Simulation summary

| Crystal | Space group | Case | Method | Remark | Result |
|---|---|---|---|---|---|
| C | Fd-3m | substitutional nickel dopant, net spin 0 μB at charge +2 and 1 μB at charge +1 | r2SCAN + one-dimensional multiphonon theory with HSE06 coupling | the carrier changes its orbital on the way; such values missed their lab check badly, and real capture can be far faster | direct multiphonon capture cross-section at 300 K (hole capture at charge +1) 5.7e-19 cm² |
| diamond cubic Si | - | substitutional antimony dopant neighboring a hydrogen interstitial, net spin 0 μB at charge +2 and 1 μB at charge +1 | DD-r2SCAN + one-dimensional multiphonon theory with HSE06 coupling | one charge is never the lowest (negative U); the pair isn't bound at some charges; from an extrapolated curve; other routes probably dominate; such values missed their lab check badly, and real capture can be far faster | direct multiphonon capture cross-section at 300 K (electron capture at charge +2) 1.5e-20 cm² |
| HfO2 | Pca21 | titanium at the hafnium position, net spin 1 μB at charge +1 and 0 μB at charge 0 | HISS + one-dimensional multiphonon theory with HSE06 coupling | the same atoms are lower as another defect; near or past the s-wave limit, so it only shows fast capture; such values missed their lab check badly, and real capture can be far faster | direct multiphonon capture cross-section at 300 K (hole capture at charge 0) 1.7e-14 cm² |
| InGaZnO4 | P2/m | cobalt at the gallium position, with its cations ordered, net spin 3 μB at charge +1 and 4 μB at charge 0 | HISS + one-dimensional multiphonon theory with HSE06 coupling | the spin is unsure; a lower electronic state was found; other routes probably dominate; such values missed their lab check badly, and real capture can be far faster | direct multiphonon capture cross-section at 300 K (hole capture at charge 0) 2.3e-17 cm² |
| alpha-quartz SiO2 | P3221 | P on Si's site next to a vacancy of O, net spin 0 μB at charge +1 and 1 μB at charge 0, in a metastable form at charge 0 | HISS + one-dimensional multiphonon theory with HSE06 coupling | the carrier changes its orbital on the way; from an extrapolated curve; such values missed their lab check badly, and real capture can be far faster | direct multiphonon capture cross-section at 300 K (electron capture at charge +1) 3.7e-14 cm² |
| β-Ga2O3 | - | technetium at the gallium position, on the Ga site with 6 O neighbours at a mean 2.00 Å, net spin 2 μB at charge +2 and 3 μB at charge +1 | HSE06 + one-dimensional multiphonon theory | the host also self-traps holes; the repulsion is overstated; such values missed their lab check badly, and real capture can be far faster | direct multiphonon capture cross-section at 300 K (hole capture at charge +1) 1.5e-20 cm²; direct multiphonon capture cross-section at 150 K (hole capture at charge +1) 5.9e-22 cm²; direct multiphonon capture cross-section at 450 K (hole capture at charge +1) 6.6e-20 cm²; direct multiphonon capture coefficient at 300 K (hole capture at charge +1) 9.4e-14 cm³/s; activation energy of the capture cross-section near 300 K (hole capture at charge +1) 0.10 eV |
| wurtzite GaN | - | lead at the gallium position, net spin 1 μB at charge 0 and 0 μB at charge -1 | DD-r2SCAN + one-dimensional multiphonon theory with HSE06 coupling | such values missed their lab check badly, and real capture can be far faster | direct multiphonon capture cross-section at 300 K (electron capture at charge 0) 7e-14 cm² |
| monoclinic ZrO2 | - | sulfur at the oxygen position, on the O site with 3 Zr neighbours at a mean 2.09 Å, net spin 0 μB at charge +4 and 1 μB at charge +3 | HISS + one-dimensional multiphonon theory with HSE06 coupling | it has rearranged away from the named sites; one charge is never the lowest (negative U); a lower electronic state was found; one vibration describes it poorly; the host also self-traps holes; the repulsion is overstated; depends on where the coupling is taken; such values missed their lab check badly, and real capture can be far faster | direct multiphonon capture cross-section at 300 K (hole capture at charge +3) 6.4e-22 cm² |
| 4H-SiC | - | palladium at the silicon position, on the hexagonal site of Si, net spin 0 μB at charge +2 and 1 μB at charge +1 | HSE06 + one-dimensional multiphonon theory | other routes probably dominate; such values missed their lab check badly, and real capture can be far faster | direct multiphonon capture cross-section at 300 K (hole capture at charge +1) 1.8e-20 cm²; direct multiphonon capture cross-section at 150 K (hole capture at charge +1) 3.1e-21 cm²; direct multiphonon capture cross-section at 450 K (hole capture at charge +1) 4e-20 cm²; direct multiphonon capture coefficient at 300 K (hole capture at charge +1) 1.7e-13 cm³/s; activation energy of the capture cross-section near 300 K (hole capture at charge +1) 0.06 eV |
| beta-Si3N4 | P63/m | selenium at the nitrogen position, on the N site with 3 Si neighbours at a mean 1.74 Å, net spin 0 μB at charge +1 and 1 μB at charge 0, in a metastable form at charge 0 | HISS + one-dimensional multiphonon theory with HSE06 coupling | one charge is never the lowest (negative U); from an extrapolated curve; near or past the s-wave limit, so it only shows fast capture; such values missed their lab check badly, and real capture can be far faster | direct multiphonon capture cross-section at 300 K (electron capture at charge +1) 1.6e-12 cm² |
| ordered Hf0.5Zr0.5O2 | Pc | tungsten at the hafnium position, net spin 2 μB at charge -2 and 1 μB at charge -3 | DD-r2SCAN + one-dimensional multiphonon theory with HSE06 coupling | one charge is never the lowest (negative U); from an extrapolated curve; such values missed their lab check badly, and real capture can be far faster | direct multiphonon capture cross-section at 300 K (electron capture at charge -2) 2.8e-18 cm² |
| diamond-cubic Ge | Fd-3m | S on Ge's site, net spin 1 μB at charge +1 and 0 μB at charge 0 | DD-r2SCAN + one-dimensional multiphonon theory with HSE06 coupling | it has rearranged away from the named sites; the carrier changes its orbital on the way; one vibration describes it poorly; such values missed their lab check badly, and real capture can be far faster | direct multiphonon capture cross-section at 300 K (hole capture at charge 0) 8.5e-15 cm² |
| zinc-blende InP | F-43m | Li on In's site, net spin 1 μB at charge -1 and 0 μB at charge -2 | HISS + one-dimensional multiphonon theory with HSE06 coupling | other routes probably dominate; such values missed their lab check badly, and real capture can be far faster | direct multiphonon capture cross-section at 300 K (electron capture at charge -1) 6.4e-20 cm² |
| zinc-blende GaAs | F-43m | Si on Ga's site next to a vacancy of As, net spin 0 μB at charge 0 and 1 μB at charge -1 | HISS + one-dimensional multiphonon theory with HSE06 coupling | the same atoms are lower as another defect; such values missed their lab check badly, and real capture can be far faster | direct multiphonon capture cross-section at 300 K (electron capture at charge 0) 1.3e-15 cm² |